First-principles data

monoclinic AuLa₄Br₅ (#12), (010) slab, 8.1 Å thick | r²SCAN | surface energy γ 0.6 J/m2
tetragonal Cd₃Mg₂Se₂Te₃ (#119), (100) slab, 4.5 Å thick | r2SCAN+D4 | surface energy γ 0.4 J/m2
monoclinic Sn₂Ti₃N₅ (#12), (100) slab, 10.0 Å thick | PET-OMat-S (machine-learned potential) | surface energy γ -0.6 J/m2
orthorhombic PtRu₆Nb₅ (#71), (001) slab, 6.3 Å thick | HSE06 (remark: doubtful: it includes the strain energy of another functional's geometry) | surface energy γ 2.9 J/m2
orthorhombic Pd₄MoNb (#47), (110) slab, 6.8 Å thick | PBEsol | surface energy γ 2.2 J/m2
tetragonal RuWTaTi (#99), (110) slab, 4.4 Å thick | r²SCAN | surface energy γ 2.9 J/m2
cubic AlRhRuSi (#216), (110) slab, 10.4 Å thick | r2SCAN+D3(BJ) | surface energy γ 2.1 J/m2
orthorhombic ZrSe₂ (#29), (100) slab, 6.7 Å thick | rev-vdW-DF2 (remark: doubtful: it includes the strain energy of another functional's geometry) | surface energy γ 0.9 J/m2